First-principles data

wurtzite GaN, Znᵢ defect, charge state q = 0 / DFT (r2SCAN) / on-site spring constant k_min of zinc in the most compliant direction 10.4 eV/Å² / middle eigenvalue of the on-site force-constant matrix of Zn 11.3 eV/Å² / largest eigenvalue of the on-site force-constant matrix of Zn 21.2 eV/Å²